Calculated properties

Within ωB97X-D3(BJ), gaseous TaCl4(Me-amd) (name: tetrachloro(N,N'-dimethylacetamidinato)tantalum) is found to have a smallest angle subtended at tantalum by its chlorine and nitrogen neighbours of 88 degrees, a θ_max(Cl–Ta–N) of 153 degrees and a N–Ta–N valence angle of 61 degrees.